DFT results

r²SCAN+rVV10 predicts that a free-standing ZrO2 slab (parent phase: antipolar orthorhombic Pbca, orientation: (010), cation layers: 6) (indexed on a 10.1 × 5.3 × 5.1 Å cell, at -1.5% biaxial strain, bare) (remark: not checked against measurements; the k-mesh can miss a band edge) has an electron affinity (from the bulk band edge, mean of both faces) of 3.81 eV.